Computed values

At the ωB97M-V//r²SCAN+rVV10 level, the reaction Hf(NEtMe)4 → HfC12H32N4(H)* (in which the surface's O-H bond parts, with what it took from the surface in brackets; Hf(NEtMe)4 = tetrakis(ethylmethylamido)hafnium) at a full inhibitor layer of ethanol (bound by EtOH + OH* → C2H5O* + H2O; 5.9 per nm²), less one molecule per cell, on amorphous HfO2 surface with an OH density of 6.7 nm⁻² (1.19 nm² surface unit cell) (remark: not checked against measurements; a product has no bond to the surface, and might desorb; one patch of a glass that a learned potential made) shows a reaction energy with the products still adsorbed, referenced to the separated reactants of -0.54 eV. According to r²SCAN+rVV10, the reaction AlHMe2 → C2H6Al* + H* (by C-H scission, on the surface's metal atoms; AlHMe2 = hydridodimethylaluminium) at a full inhibitor layer of aniline (bound by aniline → C6H6N* + ½ H2; 4.5 per nm²) on bare (100) face of TiN (1.78 nm² surface unit cell) (remark: an unconfirmed saddle) has a C–H distance of the forming or breaking bond in the activated complex of 1.83 Å, a H–Ti distance of the forming or breaking bond in the activated complex of 1.83 Å and a C–Ti distance of the forming or breaking bond in the activated complex of 2.14 Å. At the optB88-vdW//r²SCAN+rVV10 level, HfCl4 adsorbed on a full inhibitor layer of 1,2-ethanedithiol (bound by ethanedithiol → C2H5S2* + ½ H2; 3.2 per nm²), less one molecule per cell, on clean ruthenium (0001) surface (1.57 nm² surface unit cell) (remark: not checked against measurements) shows a ΔE_ads for the molecularly adsorbed state (negative = stable) of -2.55 eV. At the RPBE//r²SCAN+rVV10 level, the reaction Ru(acac)3 → C15H20O6Ru* + H* (by C-H scission; Ru(acac)3 = tris(acetylacetonato)ruthenium) on clean tungsten (110) surface (1.48 nm² surface unit cell) (remark: not checked against measurements) shows a reaction energy with the products still adsorbed and the surface annealed, referenced to the separated reactants of -1.20 eV. According to transition-state theory on optB88-vdW//r²SCAN+rVV10, the reaction Hf(NMe2)4 → C8H23HfN4* + H* (by C-H scission; Hf(NMe2)4 = tetrakis(dimethylamido)hafnium) at a full inhibitor layer of aniline (bound by aniline → C6H6N* + ½ H2; 3.9 per nm²), less one molecule per cell, on clean copper (100) surface (1.01 nm² supercell, gas pressure 10 Pa) (remark: not checked against measurements; a product has no bond to the surface, and might desorb; from a constrained structure, not a true saddle; the inhibitors move aside, over an unknown barrier; with estimated vibrations) has a lg(k_rev/s⁻¹), T = 250 °C of 9.2. According to rev-vdW-DF2//r²SCAN+rVV10, (tert-butylimido)tris(dimethylamido)tantalum adsorbed on a full inhibitor layer of aniline (bound by aniline → C6H6N* + ½ H2; 2.6 per nm²), less one molecule per cell, on clean molybdenum (110) surface (1.54 nm² surface unit cell) (remark: not checked against measurements; its electronic state is in doubt) has a ΔE_ads for the molecularly adsorbed state (negative = stable) of -0.95 eV. According to transition-state theory on rev-vdW-DF2//r²SCAN+rVV10, the reaction Mo(PhEt)2 → Mo(PhEt)* + PhEt (Mo(PhEt)2 = bis(ethylbenzene)molybdenum) on non-crystalline Al2O3 with an areal fluorine density of 7.2 atoms nm⁻² (2.22 nm² supercell, gas pressure 10 Pa) (remark: this method missed its lab check on sticking probabilities; a higher saddle may lie on the way; a lower path may exist; a structure isn't fully relaxed; one patch of a glass that a learned potential made; the saddle covers only part of the step; the slab has a lower form) has a log10 γ (γ = reaction probability per collision) at 250 °C of -16.2. According to HSE06-D3(BJ)//r²SCAN+rVV10, the reaction O-H* + Ru(EtCp)2 → O-Ru(EtCp)* + EtCpH (Ru(EtCp)2 = bis(ethylcyclopentadienyl)ruthenium) at a full inhibitor layer of octylphosphonic acid (bound by OctPO3H2 + OH* → PC8H18O3* + H2O; 4.1 per nm²), less one molecule per cell, on amorphous SiO2 surface with an OH density of 4.1 nm⁻² (1.45 nm² surface unit cell) (remark: not checked against measurements; one patch of a glass that a learned potential made; the reference layer relaxed to a lower form; the slab has a lower form) has a reaction energy with the products still adsorbed, referenced to the separated reactants of 1.77 eV. According to transition-state theory on HSE06-D3(BJ)//r²SCAN+rVV10, the reaction Ru(tmm)(CO)3 → Ru(tmm)(CO)2* + CO (Ru(tmm)(CO)3 = tricarbonyl(trimethylenemethane)ruthenium) at a full inhibitor layer of aniline (bound by aniline + OH* → C6H6N* + H2O; 2.7 per nm²), less one molecule per cell, on amorphous MoO3 with 4.1 OH per nm² (a model of molybdenum's native oxide) (1.46 nm² cell, gas at 10 Pa) (remark: not checked against measurements; a structure isn't fully relaxed; from a constrained structure, not a true saddle; one patch of a glass that a learned potential made; with estimated vibrations) has a log10 of the net rate per site in s⁻¹ at 150 °C, ignoring competing reactions of -14.3, a log10 of the net rate per site in s⁻¹ at 250 °C, ignoring competing reactions of -11.5 and a log10 of the net rate per site in s⁻¹ at 350 °C, ignoring competing reactions of -9.5. At the r²SCAN+rVV10 level, the reaction O-H* + MoO2Cl2 → O-MoO2Cl* + HCl at a full inhibitor layer of 3-hexyne (bound by hexyne + H* → C6H11*; 2.8 per nm²), less one molecule per cell, on Co native oxide surface model: wurtzite CoO(0001), 5.7 OH/nm², all bridging (1.40 nm² surface unit cell) shows a Bader charge of the reacting O atom at the transition state of -1.12 e, a Bader charge of the reacting H atom at the transition state of 0.51 e, a Bader charge of the reacting Mo atom at the transition state of 2.63 e and a Bader charge of the reacting Cl atom at the transition state of -0.61 e.